{"compound": "Co5Si3", "space_group": "I4/mcm, #140", "method": "r2SCAN", "max. atomic moment [μB]": 1.09, "μ_0M_s [T]": 0.64, "absolute spin polarisation at the Fermi level [%]": 56, "FM stabilisation energy against the most favourable competing order [meV per magnetic atom]": 31}
{"compound": "MoMn", "space_group": "Cmme, #67", "system": "(111) surface plane", "method": "r2SCAN", "surface formation energy [J m-2]": 2.40}
{"compound": "Hf3P2S3", "space_group": "P-3m1, #164", "method": "a learned potential, on a structure that the potential relaxed and DFT didn't", "V_MLIP (MLIP-relaxed geometry, not DFT-relaxed) [A^3/atom]": 20.92, "formation energy from a machine-learning potential on its own relaxed structure without DFT relaxation [eV/atom]": -1.472, "machine-learned force field energy above the hull of competing phases (MLFF-optimised geometry, not optimised by DFT) [meV/atom]": 113}
{"compound": "HgThMoSe6", "space_group": "P1, #1", "method": "r2SCAN+rVV10", "calculated bandgap [eV]": 1.22}
{"compound": "Ti2CoNi", "space_group": "Pm-3m, #221", "method": "r2SCAN", "K0 [GPa]": 162}
{"compound": "AgCu2AsS4", "space_group": "Pmn21, #31", "system": "(010) surface plane", "method": "r2SCAN", "IP [eV]": 5.42}
{"compound": "MgHg4Zn3S8", "space_group": "P-4, #81", "system": "(102) surface plane", "method": "r2SCAN+rVV10", "surface formation energy [J m-2]": 0.53}
{"compound": "SrFeVO5", "space_group": "C2/c", "method": "r2SCAN+U", "K0 [GPa]": 102}
{"compound": "SrSc2IrO6", "space_group": "Pc, #7", "method": "r2SCAN", "cell volume per atom [A^3/atom]": 12.0}
{"compound": "BaHgGe2O6", "space_group": "P-1, #2", "method": "r2SCAN", "energy above the lowest-energy combination of other phases [meV/atom]": 37, "E_coh per atom [eV/atom]": 4.59}
{"compound": "SiO2", "space_group": "C2/m, #12", "method": "HSE06", "calculated bandgap [eV]": 7.56, "experiment": "SiO2 (amorphous, fused silica): band gap 9.0 eV (298 K)"}
{"compound": "Rb3LaF6", "space_group": "P21/c, #14", "system": "(10-1) surface plane", "method": "r2SCAN", "surface formation energy [J m-2]": 0.30}
{"compound": "half-Heusler TiIrAs", "space_group": "F-43m", "system": "(100) surface", "method": "PBEsol", "surface formation energy [J m-2]": 2.22}
{"compound": "HfZr3Re6Zn2", "space_group": "P3m1, #156", "method": "r2SCAN", "net magnetic moment μ [μ_B/atom]": 0.00}
{"compound": "BiGaO3", "space_group": "Pm, #6", "method": "optB86b-vdW", "formation energy [eV/atom]": -1.66}
{"compound": "Ba2Ni2TeIO12", "space_group": "P312, #149", "method": "r2SCAN+U", "remark": "the magnetic order is undecided", "net magnetic moment μ [μ_B/atom]": 0.06}